According to DFT-r2SCAN, an O atom (bonded to 2 In, 1 Ga and 1 Zn; 3.16 Å from the defect) (the lower in coupling of 2 such) at an O vacancy holding one H (charge -1; as H on metal; the missing O was bonded to 1 Ga and 3 Zn; nearest metals Zn at 1.8 Å, Zn at 1.9 Å, Zn at 2.0 Å, Ga at 3.0 Å and In at 3.3 Å) in InGaZnO4 in the amorphous state (remark: such values missed their lab check; a learned potential made the glass; it may ionize in a larger cell; metals trap two of the electrons, and in HSE06 such forms are almost never as stable as charge +1) has a ¹⁷O C_Q of -2.89 MHz and an EFG asymmetry parameter η of 0.30.